Calculated properties

According to EAM (force field), CoAu2Al2 [I4/mmm] (remark: without LO-TO splitting) has a highest zone-center phonon frequency of 246 cm-1.

At the PET-OMat-S (machine-learned potential) level, CoPdCu4Zn6 [I4/mmm] shows a lowest optical phonon at the zone centre (negative if imaginary) of 73.48 cm⁻¹.

According to optB88-vdW, Pb2GeSiP4 [I-4] has a volume of 24 Å³/atom.

According to r2SCAN, FePd3Pt5 [Imm2] (opposite spins on successive (110) layers) has a density of 16.78 g/cm³ and a mean distance to the nearest neighbour of 2.714 Å.

According to r2SCAN, Rb2LiNiF6 [Fm-3m] (opposite spins on successive (001) layers) (remark: doubtful: it includes the strain energy of another functional's geometry) has an energy relative to the ferromagnetic start of -124.9 meV per Ni atom.

According to PBEsol, SrRh2SiGe [I4mm] has a transverse speed of sound in a polycrystal of 3.087 km/s and an elastic Debye temperature of 388.4 K.

According to PBEsol+U, EuCo4Sb3 [P4/mmm] has a density of states within about 0.2 eV of the Fermi level of 0.737 states/eV per atom, a spin polarisation near the Fermi level of 9.06 % and a largest spin moment on one atom of 6.728 μB.

According to r2SCAN, TiPdSi2 [P4/mmm] has a volume of 14 Å³/atom.

According to PBEsol, In2Al3PAs4 [Imm2] has a mean electron effective mass of 0.08 m_e.

At the PBEsol level, Ti2NbMn3 [P4/mmm] (-0.75% uniaxial strain along [001]) shows a calculated band gap of 0.0 eV.

According to rSCAN, Ti5Ta [Amm2] has a density of states within about 0.2 eV of the Fermi level of 1.273 states/eV per atom.

According to rVV10, C20H10N2 [P-1] has a lowest optical phonon at the zone centre (negative if imaginary) of 37.58 cm⁻¹.

According to r2SCAN, Y2Cu2In [P4/mbm] (+2.4% [110] uniaxial strain, lateral dimensions fixed) has a mean distance to the nearest neighbour of 2.779 Å, a shortest distance from Y to its first shell of neighbours of 2.906 Å and a longest distance from Y to its first shell of neighbours of 2.942 Å.

At the PBEsol level, ZrCoGe [Pnma] shows a volume of 15 Å³/atom.

According to SCAN, Li2YLuS4 [I-4m2] has a volume of 20 Å³/atom.

At the rSCAN level, CsK5P2 [P3m1] shows a calculated smallest direct gap of 0.609 eV.

At the r2SCAN+rVV10 level, Sn3O4 [P21/c] shows a bulk modulus of 42 GPa.

According to vdW-DF, Ca4Ag3Ge [R-3m] (uniaxial [11-20] strain of +1.6%) has a calculated band gap of 0.0 eV.

According to PBEsol, Pb2ZrTiO6 [P4mm] has a volume of 13 Å³/atom.

According to MACE-MPA-0 (machine-learned potential), Mg3Be2Se2Te3 [Imm2] has a shear modulus (Hill average) of 16.54 GPa, a Young's modulus (Hill average) of 44.55 GPa, a Poisson's ratio (Hill average) of 0.347, a longitudinal speed of sound in a polycrystal of 4.234 km/s, a transverse speed of sound in a polycrystal of 2.051 km/s and an elastic Debye temperature of 229.7 K.

At the PET-MAD-S 1.6 (machine-learned potential) level, CuAg3Cd2Ge2S4Se4 [C2] shows a volume of 24 Å³/atom.

At the PBEsol level, MgZn3S2Se2 [Cmm2] shows a hole mass (harmonic mean over directions) of 0.362 m_e, a shear modulus (Hill average) of 26.16 GPa, a Young's modulus (Hill average) of 69.36 GPa, a Poisson's ratio (Hill average) of 0.326 and a longitudinal speed of sound in a polycrystal of 4.878 km/s.

At the rVV10 level, C4H12Br4FeP [F-43m] (at 0.5 GPa) shows a volume of 14 Å³/atom.

According to PBEsol, orthorhombic tridymite (SiO2) [C2221] (remark: doubtful) has a hole mass (harmonic mean over directions) of 2.381 m_e.